scandium monosilicide(1 3 0) in Cmcm (outer planes as cut: Sc/Sc/Si/Si at depths of 0.0/0.4/0.8/2.1 Å, axes: 4.0 × 9.9 × 3.7 Å) was studied in rev-vdW-DF2 (remark: not checked against measurements), where its surface energy (at mid-range chemical potentials) equals 2.10 J/m², its surface energy (Si-poor limit) equals 1.79 J/m² and its surface energy (Si-rich limit) equals 2.41 J/m².

A surface Mo atom (bonded to 2 O and 10 Mo, and to C of the adsorbate; 1.1 Å below the adsorbate-free surface's top heavy atom; one of 2 alike) beside intact adsorbed tricarbonyl(2,3-dimethylbutadiene)ruthenium on Mo(110), with half a layer of O in threefold hollows (2×1) (coverage 0.89 per nm²) was studied in r2SCAN ΔSCF on r2SCAN+rVV10 geometries (remark: its lab check passed, but had no case like this; at best metastable, as a reacted form is lower), where its E$_{B}$(Mo 3d5/2) (E$_{F}$ = 0, calibrated to one experimental line) equals 228.16 eV, its E$_{B}$(Mo 3d5/2) − E$_{B}$(substrate Mo 3d5/2) equals 0.26 eV, its initial-state component of the Mo 3d5/2 binding energy shift with respect to the substrate line equals 0.29 eV and its Mo 3d5/2 XPS shift due to final-state effects, measured from the substrate's own peak equals -0.03 eV.

Within DFT-LDA, wurtzite AlN co-doped with Zn (8.33% of cation sites) and Si (8.33% of cation sites) (stress-free, one quasi-random Al40Zn4Si4N48 cell) (remark: not checked against measurements) is found to have an a-axis length of 3.084 angstrom and a lattice constant c of 4.959 angstrom.

Within PBEsol ΔSCF on HSE06 geometries, an In atom (bonded to 4 O at 2.09 to 2.15 Å and 1 F at 2.10 Å; bonded to the added F; 0.8 Å into the amorphous InGaZnO4 from the interface) at an O vacancy with added 2 F (charge 0; 1.3 Å into the amorphous InGaZnO4 from the interface) in a stack of a-SiO$_{2}$-coated a-InGaZnO$_{4}$ (remark: atoms' shifts narrowly missed their lab check; one small model of the interface; a final state kept from drawing electrons into an empty level) is found to have an In 3d core-electron binding energy shift (ΔCEBE), zeroed at the interior average of the amorphous InGaZnO$_{4}$ film without the defect of 1.20 eV, an In 3d binding energy shift due to initial-state effects, relative to the line averaged over the interior of the amorphous InGaZnO$_{4}$ before the defect is introduced of 0.99 eV and an In 3d binding energy shift arising from final-state effects, relative to the average line inside the amorphous InGaZnO$_{4}$ in the absence of the defect of 0.21 eV.

Within GGA-PBEsol, the band of the symmetric Si-C stretch of CH3 bonded to Si (mixed with the rock of CH3 bonded to Si; motion of the slab's own bonds; one mode per cell) on amorphous SiO2 with 4.1 Si-CH3 per nm² (1.5 nm² cell) (remark: one small patch, and a learned potential made the glass) is found to have a mean bond distance of the stretching bonds of 1.850 angstrom.

Ag_Sn in free-standing monolayer SnO was studied in HSE06 hybrid DFT (remark: such sites, shapes and spins missed their lab check), where its net magnetic moment from spin at q = 0 equals 1 μB, its d(Ag–O) to the nearest neighbour at q = 0 equals 2.37 angstrom, its q$_{Bader}$(Ag), charge state 0 equals 0.59 e, its net magnetic moment from spin at q = -1 equals 0.0 μB, its d(Ag–O) to the nearest neighbour at q = -1 equals 2.36 angstrom and its q$_{Bader}$(Ag), charge state -1 equals 0.63 e.

Within LAK on r2SCAN geometries, an O atom (bonded to 1 Ga and 2 Zn at 1.87 to 2.03 Å) in a-InGaZnO$_{4}$ model prepared by cooling at 3 K/ps (defect-free, quenched sample 4) (remark: such values missed their lab check; a learned potential made the glass) is found to have a ¹⁷O quadrupolar coupling constant C_Q of -1.29 MHz.

Within transition-state theory on optB88-vdW//r2SCAN+rVV10, the reaction Hf(MeCp)2Me(OMe) → Hf(MeCp)2(OMe)* + Me* (Hf(MeCp)2Me(OMe) = methoxo(methyl)bis(methylcyclopentadienyl)hafnium) on clean amorphous Al$_{2}$O$_{3}$ (1.11 nm² cell, gas at 10 Pa) (remark: r2SCAN+rVV10 missed its lab check on sticking probabilities; no saddle was found; one patch of a glass that a learned potential made; the adsorbed molecule has a nearly broken bond) is found to have a log10(forward TOF / s⁻¹) at 250 °C, without the back reaction of 4.1.

Within HSE06 on r2SCAN+rVV10 geometries, monoclinic P21/c ZrO$_{2}$ doped with 6.25% Ti on the cation sites (clamped to the polar phase's (001) plane at -2% biaxial strain, in its own lowest orientation, one quasi-random Zr30Ti2O64 cell) (remark: not checked against measurements) is found to have a HOMO energy relative to the polar Pca2_1 film, anion-aligned of -0.11 eV and a conduction-band-minimum shift from the polar Pca21 film's value, anion-aligned of -0.03 eV.

interstitial H near the interface of pseudomorphic Al0.25Ga0.75N on GaN(0001) (5.2 Å into the Al0.25Ga0.75N from interface 2, the N face, (000-1), of GaN against Al0.25Ga0.75N, bonded to 1 Ga + 1 N at charge +1, bonded to 3 Ga at charge -1) was studied in TASK (remark: one site in one model; one charge is only metastable; the same calculation in HSE06 missed its lab check), where its Fermi level position above the GaN VBM where the stable charge state changes between +1 and 0 equals 3.29 eV.

P on O's site in monoclinic HfO2 in P21/c (on the O site with 3 Hf neighbours at a mean 2.08 Å, net spin 1 μB at charge +6 and 0 μB at charge +5, in a metastable form at charge +5) was studied in r2SCAN meta-GGA (remark: it has rearranged away from the named sites; one charge is never the lowest (negative U); an unsure charge correction; this method missed its lab check), where its (5+/6+) charge transition level above the VBM equals 0.59 eV and its (5+/6+) charge transition level below the CBM equals 4.00 eV.

the reaction [ZrCl$_{3}$(OH)(H$_{2}$O)$_{2}$] + Cl⁻ + H⁺ ⇌ [ZrCl$_{4}$(H$_{2}$O)$_{2}$] + H$_{2}$O in aqueous solution was studied in ωB97M-V/SMD//B3LYP-D4 with 12 explicit outer waters (remark: not checked against measurements, and ωB97M-V/SMD's mean absolute error on binding constants is 1.8 log units), where its log10(K$_{eq}$) at T = 25 °C equals -5.4 and its standard-state reaction Gibbs free energy (25 °C) equals 31.1 kJ/mol.